Simulation summary

compound & space group & method & remark & highest zone-center phonon frequency [cm⁻¹] \\
\hline
tetragonal Mg-Ta-Ni compound MgTaNi2 & P4/mmm & GGA-PBEsol & without LO-TO splitting & 273 \\